First-principles data

According to DFT (PBEsol), ScNiZn₄ (space group #187) has a volume per atom of 14.6 Å3/atom.

According to DFT (r2SCAN), ordered Ge₀.₅Si₀.₅O₂ (space group #65) (ε_biax = -2% in the (001) plane) has a volume per atom of 8.3 Å3/atom.

According to r2SCAN-L, AlScN2 (space group C2/m) (+3% biaxial strain in the (100) plane) has a volume per atom of 10.4 Å3/atom.

According to DFT (r2SCAN), Mg₃Cd₂HgTe₆ (space group #156) has a volume per atom of 34.6 Å3/atom.